Computed values

Ca$_2$Ge$_7$O$_{16}$ in P$\bar{4}$b2, no. 117 | DFT (r2SCAN) (remark: signs depend on the cell's orientation) | r$_{13}$^ion 0.19 pm/V | r$_{51}$^ion -0.27 pm/V